Simulation summary

formula & system & functional & remark & result \\
\hline
C3H4N2(aq) ⇌ H⁺(aq) + C3H3N2⁻(aq) & ligand, in any protonation state: pyrazole & DLPNO-CCSD(T)/CBS//B3LYP-D4 plus ωB97M-V/SMD solvation with no outer waters and a literature proton hydration energy & the same calculation in ωB97M-V/SMD missed its lab check; the method's mean absolute error on like measurements is 3.2 log units & pKa (25 °C) 19.5 \\
the reaction SiH2N(C(CH3)(NCH3))(CH3)* → SiHN(C(CH3)(NCH3))(CH3)* + H* on Sc/Si-terminated ScSi(010) (axes c < a < b) & - & RPBE//rev-vdW-DF2 & the program warned about an electronic state; no saddle, as the path falls straight to the products & Ea along the proposed path (from the adsorbed reactant) 0.55 eV \\
a-Si3N4 with an areal density of 4.3 per nm² for NH2 and 4.3 per nm² for NH & full inhibitor layer of phenol (bound by phenol → C6H5O* + H*, opening a bond of the surface), supercell area 1.16 nm², surface density 1.7 molecules per nm² & optB88-vdW//r²SCAN+rVV10 & r2SCAN+rVV10 missed its lab check on layers' densities and losses; one patch of a glass that a learned potential made; sensitive to the site; the slab has a lower form & mean reaction energy, ΔE_rxn, per molecule -1.85 eV; reaction energy for returning the most weakly bound molecule to the layer -1.89 eV \\
initially bare diamond(100), with symmetric dimers (2×1), after adsorbing 2.0 H per nm² & 1.01 nm² cell & r²SCAN+rVV10 & r2SCAN+rVV10's magnetism here may be an artefact & mean Bader charge before modification of surface C bonded to 1 H of the added atoms -0.04 e; mean net atomic charge (Bader) after modification, surface C with 1 added H neighbors 0.03 e; dbb(C–C), mean over intact back bonds, before modification, surface C bonded to 1 added H 1.469 Å; average length of the unbroken C–C back bonds after surface modification, for surface C atoms with 1 added H attached 1.559 Å \\
a-HfO2 (6.7 OH/nm²) & reaction O-H* + Hf(NEtMe)4 → O-Hf(NEtMe)3* + HNEtMe (Hf(NEtMe)4 = tetrakis(ethylmethylamido)hafnium) at a full inhibitor layer of aniline (bound by aniline + OH* → C6H6N* + H2O; 4.2 per nm²), 1.19 nm² slab cell, gas phase at 10 Pa & transition-state theory on HSE06-D3(BJ)//r²SCAN+rVV10 & not checked against measurements; a surface atom is drawn up, over an unknown barrier; an unconfirmed saddle; crowded by its periodic images; one patch of a glass that a learned potential made; with estimated vibrations & Arrhenius activation energy Ea with the adsorbed state as initial state, T = 250 °C 2.38 eV; log10 of the rate constant from the adsorbed state in s⁻¹ at 250 °C -13.6 \\
the aqueous cleavage of the Sn-O bond of Sn(CH3)(OH)2-OSn(OH)2CH3 (a cluster model of a tin-oxo resist) by acetic acid & 3 further explicit waters, etchant at 1 mol/L, a path on which the metal first binds the new group & ωB97M-V/SMD//B3LYP-D4 & this method missed its lab check; no saddle was found, so a constrained structure stands in for it; includes the metal's uptake of water; the metal may hold too few waters; forms with a further bridge, which can be much lower, were left out & relative Gibbs energy of TS1 (Sn-O formation, 25 °C, separated reactants taken as zero) 4.1 kJ mol⁻¹; Gibbs energy of the second transition state relative to the separated reactants (Sn-O forms and Sn-O breaks, 25 °C) -7.3 kJ/mol \\
reaction Rh(cod)(Cp)* + O* → Rh(cyclo[CCHCHCHCH])(cod)* + OH* on Rh(211) & cod: 1,5-cyclooctadiene & optB88-vdW//rev-vdW-DF2 & the same calculation in rev-vdW-DF2 missed its lab check & activation energy relative to the separately adsorbed reactants 1.16 eV \\
gaseous GeCl3(OSiH3)⁻ & doublet, anion of: trichloro(siloxy)germane & ωB97X-D3(BJ) & - & largest ∠Cl–Ge–O 101 degrees \\